DFT results

[DFT-PBE] ordered In0.5Ga0.5N (space group Pmn2_1), +2% axial strain in the [010] direction: strain energy per atom = 3.447 meV atom⁻¹, applied uniaxial stress (σ > 0 for tension) = 4.123 GPa
[SevenNet-0 (machine-learned potential)] Pt4Ru (space group I4/mmm), -1.5% biaxial strain parallel to (001): strain energy per atom = 4.318 meV atom⁻¹, mean in-plane stress (negative in compression) = -3.064 GPa